First-principles data

At the r2SCAN level, an O atom (bonded to 1 In and 2 Ga; 3.53 Å from the defect) at an O vacancy holding one H (charge +1; as H on metal; the missing O was bonded to 1 In, 1 Ga and 1 Zn; nearest metals In at 2.0 Å, Zn at 2.0 Å, Ga at 3.4 Å, In at 3.6 Å and Zn at 4.1 Å) in low-density amorphous InGaZnO4 (4.75 g/cm³) (remark: such values missed their lab check; a learned potential made the glass) shows a ¹⁷O quadrupole coupling constant (C_Q) of 4.36 MHz and an asymmetry η_Q of the quadrupole coupling tensor of 0.17.